Computed values

When the (100) surface of LaAu2Ag2 (space group I4/mmm) (8.0 Å film) is calculated with DFT-r2SCAN, the work function is 3.53 eV.
We ran DFT-HSE06 on a (101̄0)-oriented film of Sc₃Ru₂NiSn₃ (with a thickness of about 13 Å, orientation given in the ordered crystal's own axes) and found that its work function is 3.98 eV.
When tetragonal NbIr₂(0 0 1) surface (space group I4₁/amd) (6.0 Å slab) is calculated with DFT-PBEsol, the work function is 4.97 eV.
When the (100) surface of Ni6SiS2 (space group I4mm) (5.2 Å film) is calculated with DFT-PBEsol, the work function is 4.88 eV.
We ran rMS-RPBEl on a (110) film of ScAuZnAl (about 9 Å thick, with Cd for the outermost Zn) and found that its work function is 4.00 eV.
When half-Heusler ZrRuSb(1 1 0) surface (19.9 Å slab) is calculated with TM, the work function is 3.94 eV.
When a (010)-oriented film of Nb₃Ru (around 9 Å thick, {110} surface in the parent cubic setting, substitutional Mo on the outermost Nb sites) is calculated with SG4, the work function is 4.49 eV.
When the (100) surface of V3Ru4Ni (space group I4/mmm) (8.4 Å film) is calculated with DFT-HSE06, the work function is 4.78 eV.
When hexagonal Y₃Pt₂AgIn₃(101̄0) surface (space group P6̄2m) (13.3 Å slab) is calculated with WC, the work function is 3.50 eV.
We ran HSE12s on the (001) surface of Pd2In (space group Pnma) (4.1 Å film) and found that its work function is 4.43 eV.
When orthorhombic Pt₃Cu₂In(0 1 0) surface (space group Cmmm) (18.1 Å slab) is calculated with DFT-PBEsol, the work function is 4.86 eV.
We ran DFT-r2SCAN on hexagonal KSrBi(101̄0) surface (space group P6₃/mmc) (10.2 Å slab) and found that its work function is 3.57 eV.
When tetragonal Fe₇Si(1 0 0) surface (space group I4/mmm) (7.9 Å slab) is calculated with HISS (remark: doubtful), the work function is 4.66 eV.
When the (110) surface of Ta2Ni3 (space group P4/nmm) (6.6 Å film) is calculated with DFT-HSE06, the work function is 4.66 eV.
We ran DFT-r2SCAN on monoclinic Ag₂Al(1 0 0) surface (space group C2/m) (19.8 Å slab) and found that its work function is 4.29 eV.
When the (0001) surface of Rh2Pt (space group P-3m1) (19.9 Å film) is calculated with DFT-r2SCAN, the work function is 5.25 eV.
We ran DFT-PBEsol on tetragonal Ir₂Pt(1 0 0) surface (space group I4/mmm) (8.2 Å slab) and found that its work function is 5.22 eV.
When the (100) surface of BaPt2Al2 (space group P4/nmm) (4.4 Å film) is calculated with DFT-PBEsol, the work function is 3.15 eV.
When a (101̄0)-oriented film of BaGa₅ (around 8 angstroms thick, outermost gallium swapped out for aluminum) is calculated with DFT-HSE06, the work function is 4.09 eV.
When a (100)-oriented film of TaIr₂Ga (film thickness ca. 8 Å, Miller indices {110} referred to the underlying tetragonal lattice) is calculated with DFT-r2SCAN, the work function is 4.97 eV.
We ran r2SCAN+SOC on monoclinic PtPd₈As₂(1 1 0) surface (space group C2/m) (11.5 Å slab) and found that its work function is 4.68 eV.
When the (010) surface of TiRuSi (space group Pnma) (5.9 Å film) is calculated with DFT-PBEsol, the work function is 4.58 eV.
We ran LDA+SOC on orthorhombic URuB₄(0 1 0) surface (space group Cmmm) (9.3 Å slab) and found that its work function is 3.53 eV.
We ran DFT-r2SCAN on mu-Ta₆Ni₇(101̄1) surface (12.3 Å slab) and found that its work function is 4.31 eV.